Calculations on Pt substituting for Ni in HfNi2Si2 in I4/mmm (1 in 10) with DFT (PBEsol) yield a DOS near EF (about ±0.4 eV) of 0.513 states/eV per atom.